Calculated properties

With DFT (r2SCAN), we obtain for Cu₂InPt [I4/mmm] an energy of formation of -0.22 eV per atom.
Calculations on AlInZr₄ [P6̄m2] with hybrid DFT (HSE06) yield an energy of formation of -0.35 eV per atom.
Calculations on Ga4PAsSb2 [Pmm2] with DFT-PBEsol yield an energy of formation of -0.19 eV per atom.
Calculations on ZnLaPtAu [R3m] with vdW-DF-C09 (remark: doubtful: it includes the strain energy of another functional's geometry) yield an energy of formation of -0.74 eV per atom.
With PET-OMAD-S (machine-learned potential), we obtain for Br₃CdCl₃RbSb [P1] an energy of formation of -1.16 eV per atom.
With RPA@r²SCAN, we obtain for RuV₄W [Cmmm] an energy of formation of -0.24 eV per atom.
With DFT (r2SCAN), we obtain for ScPd2Cu [P4/mmm] an energy of formation of -0.72 eV per atom.
With hybrid DFT (HSE06), we obtain for HfNiRuSc [F4̄3m] an energy of formation of -0.66 eV per atom.
With r²SCAN+SOC, we obtain for Al₂As₃In₃P₂ [R3m] (remark: doubtful: it includes the strain energy of another functional's geometry) an energy of formation of -0.47 eV per atom.
Calculations on CdSeTe₃Zn₃ [Amm2] with PET-MAD-S 1.6 (machine-learned potential) yield an energy of formation of -0.64 eV per atom.
Calculations on Mg₂NiPd [P4/mmm] with DFT-PBEsol yield an energy of formation of -0.39 eV per atom.
Calculations on Sb₂Se₃Si₂Te₃ [P1] with optPBE-vdW yield an energy of formation of -0.22 eV per atom.
With DFT-PBEsol, we obtain for LaTiSi3 [P63/mmc] an energy of formation of -0.75 eV per atom.
With HSE06+D3(BJ), we obtain for AsSeBr [P21/m] an energy of formation of -0.36 eV per atom.
With hybrid DFT (HSE06), we obtain for CSiSn₂ [P3m1] an energy of formation of 0.53 eV per atom.
With r²SCAN+D3(BJ)-ATM, we obtain for GaNbO₄ [C2/m] (remark: doubtful: it includes the strain energy of another functional's geometry) an energy of formation of -2.58 eV per atom.
With DFT-PBEsol, we obtain for BaLaMnO₄ [I4mm] an energy of formation of -2.69 eV per atom.
Calculations on AgLaLi₂P₂ [P3̄m1] with hybrid DFT (HSE06) yield an energy of formation of -0.93 eV per atom.
With WC, we obtain for Ca₂LiNS [P4/mmm] an energy of formation of -1.31 eV per atom.
With DFT (r2SCAN), we obtain for Mg₂SSe₄TeZn₄ [P1] an energy of formation of -1.01 eV per atom.
Calculations on As₄CsH₄Rb₃ [P1] with hybrid DFT (HSE06) yield an energy of formation of -0.32 eV per atom.
With DFT (r2SCAN), we obtain for BiCaCdNa [F4̄3m] an energy of formation of -0.54 eV per atom.
With WC, we obtain for SnHg2TeSSe [P21] (remark: doubtful: it includes the strain energy of another functional's geometry) an energy of formation of -0.22 eV per atom.
Calculations on ZrVRu2 [P4/mmm] with SCAN+rVV10 yield an energy of formation of -0.47 eV per atom.